DFT results

Q: What does HSE06-D3(BJ)//r2SCAN+rVV10 give for the reaction O-H* + MoO2Cl2 → O-MoO2Cl* + HCl at a full inhibitor layer of (dimethylamino)trimethylsilane (bound by SiMe3(NMe2) + H* → SiC3H9* + C2H7N; 2.0 per nm²), less one molecule per cell, on OH/NH-covered β-Si3N4(0001), with 6.0 OH nm⁻² and 6.0 NH nm⁻² (1.50 nm² cell) (remark: not checked against measurements; the slab has a lower form)?
A: The transition-state level, with the zero of energy at the separated reactants is -0.10 eV, the ΔE‡ (from the adsorbed state) is 0.77 eV, the ΔE_r for forming the adsorbed products from the non-interacting reactants is -0.48 eV and the ΔE_rxn (separated reactants → separated products) is -0.22 eV.

Task: estimate the rev-vdW-DF2//r2SCAN+rVV10 result for the reaction [C4H10O3P]* + Ru(tmm)(CO)3 → [C4H10O3P]Ru(tmm)(CO)2* + CO (Ru(tmm)(CO)3 = tricarbonyl(trimethylenemethane)ruthenium) at a full inhibitor layer of butylphosphonic acid (bound by BuPO3H2 + OH* → PC4H10O3* + H2O; 3.4 per nm²), less one molecule per cell, on amorphous SiO2 with 4.1 OH per nm² (1.45 nm² cell) (remark: not checked against measurements; an unconfirmed saddle; one patch of a glass that a learned potential made; the slab has a lower form).
Answer: transition-state level, with the zero of energy at the separated reactants 1.09 eV and ΔE‡ (from the adsorbed state) 1.69 eV

Task: estimate the r2SCAN+rVV10 result for the reaction MoCl5 → MoCl4* + Cl* at a full inhibitor layer of isopropanol (bound by iPrOH + OH* → C3H7O* + H2O; 3.6 per nm²), less one molecule per cell, on amorphous Al2O3 surface bearing 7.2 OH groups per nm² (1.11 nm² cell) (remark: not checked against measurements; from a constrained structure, not a true saddle; one patch of a glass that a learned potential made; other bonds change too; the slab has a lower form).
Answer: transition-state level, with the zero of energy at the separated reactants -1.29 eV and TS energy on the inhibited surface relative to that on the uninhibited surface, each at its best site 0.47 eV

Task: estimate the rev-vdW-DF2//r2SCAN+rVV10 result for the reaction O-H* + Hf(NMe2)4 → O-Hf(NMe2)3* + HNMe2 (Hf(NMe2)4 = tetrakis(dimethylamido)hafnium) at a full inhibitor layer of butanethiol (bound by BuSH + OH* → C4H9S* + H2O; 3.1 per nm²) on amorphous Ta2O5 surface bearing 4.7 OH groups per nm² (1.27 nm² cell) (remark: not checked against measurements; from a constrained structure, not a true saddle; one patch of a glass that a learned potential made; the slab has a lower form).
Answer: transition-state level, with the zero of energy at the separated reactants -0.41 eV and ΔE‡ (from the adsorbed state) 0.79 eV

Q: What does rev-vdW-DF2//r2SCAN+rVV10 give for the reaction Hf(NMe2)4 → C8H23HfN4* + H* (by C-H scission; Hf(NMe2)4 = tetrakis(dimethylamido)hafnium) at a full inhibitor layer of butyl(dimethylamino)dimethylsilane (bound by SiMe2(nBu)(NMe2) → SiC8H20N* + ½ H2; 1.3 per nm²) on bare Cu(111) (1.48 nm² cell) (remark: not checked against measurements)?
A: The transition-state level, with the zero of energy at the separated reactants is 0.63 eV, the ΔE‡ (from the adsorbed state) is 1.37 eV and the ΔE_r for forming the adsorbed products from the non-interacting reactants is 0.33 eV.

Task: estimate the rev-vdW-DF2//r2SCAN+rVV10 result for the reaction Ta(NMe2)5 → C10H29N5Ta* + H* (by C-H scission; Ta(NMe2)5 = pentakis(dimethylamido)tantalum) at a full inhibitor layer of aniline (bound by aniline → C6H6N* + ½ H2; 1.9 per nm²) on clean ruthenium (0001) surface (1.57 nm² cell) (remark: not checked against measurements).
Answer: transition-state level, with the zero of energy at the separated reactants -0.13 eV, ΔE‡ (from the adsorbed state) 0.79 eV and TS energy on the inhibited surface relative to that on the uninhibited surface, each at its best site 1.34 eV

Q: What does HSE06-D3(BJ)//r2SCAN+rVV10 give for the reaction MoCl5 → MoCl4* + Cl* at a full inhibitor layer of bis(dimethylamino)dimethylsilane (bound by SiMe2(NMe2)2 + 2 H* → SiC4H13N* + C2H7N; 2.0 per nm²) on amorphous WO3 with 4.1 OH/nm² (model of the native oxide on W) (1.46 nm² cell) (remark: not checked against measurements; from a constrained structure, not a true saddle; one patch of a glass that a learned potential made; other bonds change too; the reference layer relaxed to a lower form)?
A: The transition-state level, with the zero of energy at the separated reactants is -0.41 eV and the TS energy on the inhibited surface relative to that on the uninhibited surface, each at its best site is 0.53 eV.

Task: estimate the rev-vdW-DF2//r2SCAN+rVV10 result for the reaction [C5H7O2]* + MoCl5 → Cl* + [C5H7O2]MoCl4* at a full inhibitor layer of acetylacetone (enol) (bound by Hacac → C5H7O2* + ½ H2; 3.3 per nm²) on clean molybdenum (110) surface (1.54 nm² cell) (remark: not checked against measurements; from a constrained structure, not a true saddle).
Answer: transition-state level, with the zero of energy at the separated reactants -0.08 eV

Task: estimate the r2SCAN+rVV10 result for the reaction Hf(MeCp)2Me(OMe) → C14H19HfO* + H* (by C-H scission; Hf(MeCp)2Me(OMe) = methoxo(methyl)bis(methylcyclopentadienyl)hafnium) at a full inhibitor layer of (dimethylamino)trimethylsilane (bound by SiMe3(NMe2) → SiC5H14N* + ½ H2; 2.0 per nm²) on clean tungsten (110) surface (1.48 nm² cell) (remark: not checked against measurements; the inhibitors move aside, over an unknown barrier; the top may be a constrained point on the way into the layer).
Answer: transition-state level, with the zero of energy at the separated reactants 0.24 eV and TS energy on the inhibited surface relative to that on the uninhibited surface, each at its best site 3.18 eV

Task: estimate the HSE06-D3(BJ)//r2SCAN+rVV10 result for the reaction [C5H7O2]* + HfCl4 → Cl* + [C5H7O2]HfCl3* at a full inhibitor layer of acetylacetone (enol) (bound by Hacac + OH* → C5H7O2* + H2O; 2.0 per nm²), less one molecule per cell, on amorphous TiO2 surface bearing 4.1 OH groups per nm² (1.46 nm² cell) (remark: not checked against measurements; from a constrained structure, not a true saddle; one patch of a glass that a learned potential made).
Answer: transition-state level, with the zero of energy at the separated reactants -1.36 eV and ΔE‡ (from the adsorbed state) 0.60 eV

Task: estimate the optB88-vdW//r2SCAN+rVV10 result for the reaction [C4H9S]* + Mo(C6H6)2 → [C4H9S]Mo(C6H6)* + C6H6 at a full inhibitor layer of butanethiol (bound by BuSH → C4H9S* + ½ H2; 5.6 per nm²) on TiN (100), bare (1.78 nm² cell) (remark: not checked against measurements; a structure isn't fully relaxed; from a constrained structure, not a true saddle; its electronic state is in doubt; the reference layer relaxed to a lower form).
Answer: transition-state level, with the zero of energy at the separated reactants 5.32 eV

Task: estimate the HSE06-D3(BJ)//r2SCAN+rVV10 result for the reaction O-H* + Ru(EtCp)2 → O-Ru(EtCp)* + EtCpH (Ru(EtCp)2 = bis(ethylcyclopentadienyl)ruthenium) at a full inhibitor layer of acetylacetone (enol) (bound by Hacac + OH* → C5H7O2* + H2O; 2.8 per nm²) on wz-CoO(0001) with 5.7 bridging OH nm⁻², as a model of the native oxide on cobalt (1.40 nm² cell) (remark: not checked against measurements; a higher saddle may lie on the way; an unconfirmed saddle; other bonds change too).
Answer: transition-state level, with the zero of energy at the separated reactants 3.96 eV, ΔE‡ (from the adsorbed state) 4.71 eV and TS energy on the inhibited surface relative to that on the uninhibited surface, each at its best site 2.79 eV

Q: What does rev-vdW-DF2//r2SCAN+rVV10 give for the reaction MoO2Cl2 → MoO2Cl* + Cl* at a full inhibitor layer of bis(dimethylamino)dimethylsilane (bound by SiMe2(NMe2)2 → SiC6H17N2* + ½ H2; 1.2 per nm²) on bare Pt(111) (1.67 nm² cell) (remark: not checked against measurements; from a constrained structure, not a true saddle)?
A: The transition-state level, with the zero of energy at the separated reactants is -1.83 eV and the TS energy on the inhibited surface relative to that on the uninhibited surface, each at its best site is -0.74 eV.

Q: What does HSE06-D3(BJ)//r2SCAN+rVV10 give for the reaction O-H* + Hf(NMe2)4 → O-Hf(NMe2)3* + HNMe2 (Hf(NMe2)4 = tetrakis(dimethylamido)hafnium) at a full inhibitor layer of acetic acid (bound by AcOH + OH* → C2H3O2* + H2O; 4.5 per nm²), less one molecule per cell, on hydroxylated m-ZrO2(-111) surface (4.5 bridging OH/nm²) (1.33 nm² cell) (remark: not checked against measurements; from a constrained structure, not a true saddle)?
A: The transition-state level, with the zero of energy at the separated reactants is -1.09 eV and the TS energy on the inhibited surface relative to that on the uninhibited surface, each at its best site is 1.62 eV.

Task: estimate the rev-vdW-DF2 on r2SCAN+rVV10 geometries result for the reaction Si-H + HF → Si-F + H2 of one molecule with one Si-H bond in SiN:H (amorphous, H content 20 at.%, model Si44N62H26) (lowest found in a search over such bonds) (remark: barely checked against measurements; the glass is a bond-switching model; probably about 0.2 eV too low, to judge by coupled cluster on molecules).
Answer: E(TS) − E(free molecule) − E(empty glass) 0.54 eV

Task: estimate the HSE06-D3(BJ)//r2SCAN+rVV10 result for the reaction [C6H6N]* + Hf(MeCp)2Me2 → Me* + [C6H6N]Hf(MeCp)2Me (Hf(MeCp)2Me2 = dimethylbis(methylcyclopentadienyl)hafnium) at a full inhibitor layer of aniline (bound by aniline + OH* → C6H6N* + H2O; 4.2 per nm²) on amorphous HfO2 surface bearing 6.7 OH groups per nm² (1.19 nm² cell) (remark: not checked against measurements; a higher saddle may lie on the way; from a constrained structure, not a true saddle; one patch of a glass that a learned potential made).
Answer: transition-state level, with the zero of energy at the separated reactants 1.49 eV

Task: estimate the r2SCAN on r2SCAN+rVV10 geometries result for the reaction Si-O + HF → Si-F + H-O of one molecule with one Si-O bond in phosphosilicate glass with one P to eight Si (modelled as Si32P4O74) (mean over 3 typical bonds) (remark: barely checked against measurements; the glass is a bond-switching model; probably about 0.2 eV too low, to judge by coupled cluster on molecules; at some sites a higher saddle may lie on the way).
Answer: E(TS) − E(free molecule) − E(empty glass) 1.31 eV and barrier to reaction from the molecule's energetically most favourable state beside the bond 1.70 eV

Task: estimate the r2SCAN on r2SCAN+rVV10 geometries result for the reaction Si-O + HF → Si-F + H-O of one molecule with one Si-O bond in a-Zn2SiO4 (mean over 2 typical bonds) (remark: barely checked against measurements; a learned potential made the glass; probably about 0.2 eV too low, to judge by coupled cluster on molecules; the search is unsure in glasses with a metal; many such bonds gave no path; the molecule may have easier ways to react; at some sites a higher saddle may lie on the way).
Answer: E(TS) − E(free molecule) − E(empty glass) 1.21 eV

Q: What does rev-vdW-DF2//r2SCAN+rVV10 give for the reaction Hf(NMe2)4 → Hf(NMe2)3* + NMe2* (Hf(NMe2)4 = tetrakis(dimethylamido)hafnium) at a full inhibitor layer of butylphosphonic acid (bound by BuPO3H2 → PC4H10O3* + H*; 3.8 per nm²) on bare C54-TiSi2(001) (1.57 nm² cell) (remark: not checked against measurements; from a constrained structure, not a true saddle; the slab has a lower form; the top may be a constrained point on the way into the layer)?
A: The transition-state level, with the zero of energy at the separated reactants is 1.53 eV, the ΔE‡ (from the adsorbed state) is 2.26 eV and the TS energy on the inhibited surface relative to that on the uninhibited surface, each at its best site is 4.14 eV.

Q: What does rev-vdW-DF2 on r2SCAN+rVV10 geometries give for the reaction Si-CH3 + HF → Si-F + CH4 of one molecule with one Si-CH3 bond in low-k organosilicate glass (SiCOH) with a 2:3 CH3:Si ratio (Si27C18O45H54 supercell) (at one 1.83 Å bond picked as typical, with the attacked Si bonded to 3 O and 1 C, and the leaving C to 3 H and 1 Si at angles of 110°, 110° and 113° to the bond) (remark: barely checked against measurements; the glass is a bond-switching model; probably about 0.2 eV too low, to judge by coupled cluster on molecules)?
A: The E(TS) − E(free molecule) − E(empty glass) is 1.38 eV and the barrier to reaction from the molecule's energetically most favourable state beside the bond is 1.83 eV.